{"formula": "HI adsorbed on RhSi(011) (MnP type, b < a < c setting) with Si termination", "xc": "r2SCAN+rVV10//rev-vdW-DF2", "remark": "the same calculation in rev-vdW-DF2 missed its lab check; some starts fell apart, so it may be short-lived", "adsorbate binding energy (negative = attractive) [eV]": -0.51}
{"formula": "a single Cu adatom on Mo(110) with Ni in a quarter of its top layer", "xc": "RPBE", "remark": "not checked against measurements; the added element's arrangement is assumed", "hopping barrier along the easiest diffusion direction [eV]": 0.387}